Zr6VAs2 [P-62m] was studied in r2SCAN with spin–orbit coupling, where its orbital magnetic moment of vanadium with spins along [210] equals -0.020 Bohr magnetons.
Within r2SCAN with spin–orbit coupling, FeNiRh₄Ga₂ [P4/mmm, #123] is found to have an orbital moment μL of Fe for spins parallel to the c axis of 0.057 Bohr magnetons, an orbital moment μL of Rh for spins parallel to the c axis of 0.029 Bohr magnetons, an orbital moment μL of Fe for spins parallel to the a axis of 0.056 Bohr magnetons and an orbital moment μL of Rh for spins parallel to the a axis of 0.028 Bohr magnetons.
Within r2SCAN with spin–orbit coupling, FeNi₂ZnN [P4/mmm, #123] is found to have an orbital moment μL of Fe for spins parallel to the c axis of 0.066 Bohr magnetons and an orbital moment μL of Fe for spins parallel to the a axis of 0.020 Bohr magnetons.
Within r2SCAN with spin–orbit coupling, MnNi₁₂Sn₃ [P4/mmm, #123] is found to have an orbital moment μL of Mn for spins parallel to the c axis of 0.014 Bohr magnetons and an orbital moment μL of Mn for spins parallel to the a axis of 0.016 Bohr magnetons.
Cr₃CoIr₁₂ [P4/mmm, #123] was studied in r2SCAN with spin–orbit coupling, where its orbital moment μL of Co for spins parallel to the c axis equals 0.087 Bohr magnetons and its orbital magnetic moment of cobalt with spins along [110] equals 0.092 Bohr magnetons.
Y2Ni15Zn2 [R-3m] was studied in r2SCAN with spin–orbit coupling, where its orbital moment μL of Y for spins parallel to the c axis equals -0.006 Bohr magnetons and its orbital moment μL of Y for spins parallel to the a axis equals -0.004 Bohr magnetons.
Within r2SCAN with spin–orbit coupling, Mn₂InC [P6₃/mmc, #194] is found to have an orbital moment μL of Mn for spins parallel to the c axis of 0.026 Bohr magnetons and an orbital moment μL of Mn for spins parallel to the a axis of 0.025 Bohr magnetons.
CoTaTe₂ [P2₁/c, #14] was studied in r2SCAN with spin–orbit coupling, where its orbital moment per Co atom for M ∥ [1 0 −0.70] equals 0.081 Bohr magnetons and its orbital moment per Ta atom for M ∥ [1 0 −0.70] equals -0.005 Bohr magnetons.